Formula & Space group & System & Method & Remark & Result \\
\hline
CdSe & F-43m & cleavage on the (100) plane, with a stepped cut in a cell of 6.13 × 6.13 Å & r2SCAN & not checked against measurements; may depend on the slab's thickness & ideal work of separation to form two relaxed surfaces in the most favorable configuration found with r2SCAN 0.939 J m⁻² \\
2-atom Rh cluster on the bare m-WO$_3$(001) surface & - & most favorable adsorption geometry found, cluster unreacted with the surface & rev-vdW-DF2 & the same calculation in r2SCAN+rVV10 missed its lab check; an atom lies within the surface; a cluster changed between flat and heaped in this method & binding energy per atom relative to isolated adatoms (positive = bound) 0.08 eV; E$_{detach}$ (one atom to an isolated adatom) 0.15 eV; energy per atom relative to the bulk metal 2.65 eV; binding energy per atom relative to free atoms (positive = bound) 3.46 eV \\